Task: estimate the r2SCAN result for GaP(110) (9.6 Å thick layer) (remark: doubtful: it includes the strain energy of another functional's geometry).
Answer: surface energy 0.91 J/m²
In experiments on it, the surface energy is 1.9 J/m² (zinc-blende, (110) face).

Q: What does PBEsol give for As2Ga3Sb(100) (#119) (6.2 Å thick layer)?
A: The work function is 4.75 eV.

Q: What does PBEsol give for a two-dimensional (2D) nanosheet of MgO3Ti?
A: The ionization potential is 5.20 eV.

Q: What does PBEsol give for MoO9W2 (#164) (remark: doubtful)?
A: The hole mass (harmonic mean over directions) is 1.692 m_e.

Q: What does r2SCAN+D3(BJ) give for a two-dimensional (2D) nanosheet of GaTe (#160) (layer count 1) (remark: doubtful: it includes the strain energy of another functional's geometry)?
A: The cleavage energy is 0.23 J/m².

Task: estimate the r2SCAN result for HfZrO4 (I-4m2).
Answer: volume 14.1 Å³ per atom

Q: What does LDA give for the (100) surface of In3As2Sb (I-4m2) (8.8 Å film)?
A: The electron affinity is 4.21 eV.

Task: estimate the PBEsol result for a neutral vacancy on the O sublattice (3-fold site) in InMnO3 (#194) (30-atom supercell) (remark: not the ground state).
Answer: mean outward shift of the defect site's first shell of neighbours 0.023 Å and largest shift of a host atom 0.098 Å

Q: What does HSE06 give for In3PAsSb (Cm)?
A: The calculated smallest direct gap is 0.454 eV.

Q: What does GLLB-SC give for ScGe2SbS5 (P3m1)?
A: The calculated smallest direct gap is 1.441 eV.

Q: What does PBE give for substitutional P on the O site (3-fold site) in HfO2 (#29) (1 out of 16)?
A: The net spin moment of the cell is 1 μB and the largest spin moment on one atom is 0.359 μB.

Q: What does PBE0@PBE give for Mg5Se2Te3 (C2/m)?
A: The calculated smallest direct gap is 2.253 eV.

Q: What does PBE give for Ga2InSb3(010) (#8) (6.7 Å thick layer)?
A: The surface energy is 0.43 J/m².

Task: estimate the SCAN result for Al6As2PSb3 (#8).
Answer: hole mass (harmonic mean over directions) 0.224 m_e

Task: estimate the HSE06@PBE result for LiNaSe(110) (#216) (4.6 Å thick layer) (remark: doubtful: the cells may differ in a second way, such as a distortion that only some of them made, so their differences needn't come from the stated change).
Answer: ionization potential 4.94 eV

Q: What does PBEsol+D3(BJ) give for BaGe3 (P63/mmc) (remark: doubtful)?
A: The density of states within about 0.2 eV of the Fermi level is 0.285 states/eV per atom.

Q: What does PBEsol give for AgPS3(010) (#12) (10.1 Å thick layer)?
A: The mean distance to the nearest neighbour is 2.120 Å, the distance between the film's outermost nuclei is 10.10 Å and the shortest distance between two atoms is 1.967 Å.

Task: estimate the PBEsol result for Pt3S2Se2Te2 (#1).
Answer: calculated band gap 0.00 eV

Q: What does PBE give for a neutral vacancy on the Pb sublattice in BaNb2O6Pb (#123) (40-atom supercell)?
A: The density of states within about 0.4 eV of the Fermi level is 0.242 states/eV per atom.

Q: What does PBEsol give for a neutral vacancy on the Au sublattice in L12-ordered AgAu3 (32-atom supercell) (remark: doubtful)?
A: The density of states within about 0.4 eV of the Fermi level is 0.271 states/eV per atom.

Q: What does SevenNet-0 (machine-learned potential) give for FeNbSb(110) (#216) (6.3 Å thick layer)?
A: The surface energy is 1.42 J/m².

Task: estimate the PBE result for hcp Cu(10-11) (7.9 Å thick layer).
Answer: work function 4.62 eV
In the lab, Cu (phase not stated) shows a work function of 4.65 eV (clean surface in vacuum).

Task: estimate the GLLB-SC result for Ca2HN(10-10) (#164) (9.0 Å thick layer).
Answer: calculated smallest direct gap 3.623 eV

Q: What does PBE give for FeGe2Mn (#4)?
A: The lattice constant a is 4.709 Å, the lattice constant b is 4.713 Å, the lattice constant c is 4.714 Å, the density is 8.127 g/cm³, the mean distance to the nearest neighbour is 2.389 Å and the β of the conventional cell is 90.40 °.